Simulation summary

Compound & Case & Functional & Remark & Result \\
\hline
complex of one nitrogen vacancy and 2 hydrogen atoms near the interface of SiO2 on GaN(1-100) & 0.5 Å into the GaN from interface 1 & HISS & one site in one model; shallow levels aren't counted; the passivant doesn't stay bonded at the defect; the defect moves or rebonds away from this site; includes a wider rearrangement of the stack; its depth differs with its charge & thermodynamically stable charge state for EF at the GaN valence band maximum 5 e \\
near-interfacial oxygen vacancy in the Al2SiO5/GaN(0001) system & 4.0 Å into the amorphous Al2SiO5 from interface 1, the Ga face, (0001), of GaN against Al2SiO5, at a site bonded to 2 Al + 1 Si & TASK & one site in one model; shallow levels aren't counted; a nearby site is lower; a lower state of another sort isn't counted; includes a wider rearrangement of the stack; a lower structure may be missing & thermodynamically stable charge state for EF at the GaN valence band maximum 2 e; q(EF = E_CBM), GaN 0.00 e \\
N3≡Si• + SH near the polar-face Si3N4/GaN interface & 1.0 Å into the amorphous Si3N4 from interface 2, the N face, (000-1), of GaN against Si3N4 & HSE06 & one site in one model; shallow levels aren't counted; a lower structure may be missing; the passivant also bonds to other atoms; the passivant doesn't stay bonded at the defect; the defect moves or rebonds away from this site; a nearby site is lower; a lower state of another sort isn't counted & thermodynamically stable charge state for EF at the GaN valence band maximum 4 e; q(EF = E_CBM), GaN 0.00 e \\
O_i near the Al2O3/GaN(0001) interface & 0.1 Å into the amorphous Al2O3 from interface 2, the N face, (000-1), of GaN against Al2O3, bonded to 3 Al at charge 0, bonded to 3 Al at charge -2 & HISS & one site in one model; shallow levels aren't counted; includes a wider rearrangement of the stack; the defect moves or rebonds away from this site; its depth differs with its charge & thermodynamically stable charge state for EF at the GaN valence band maximum 0.00 e; q(EF = E_CBM), GaN -2 e \\